Computed values

| crystal | symmetry | system | method | remark | highest optical phonon frequency at Γ [1/cm] |
|---|---|---|---|---|---|
| MoCo2Al | P4/mmm | - | PBE | without LO-TO splitting | 343 |
| Sn2InAl3O8 | Cm | - | SevenNet-0 (machine-learned potential) | without LO-TO splitting | 813 |
| beta1-NiZn | - | +3% biaxial strain in the (001) plane, other dimensions held | PBE | without LO-TO splitting | 217 |
| ordered Mg0.5Zn0.5Se | R3m | - | PET-OMat-S+D3(BJ) (machine-learned potential) | without LO-TO splitting | 300 |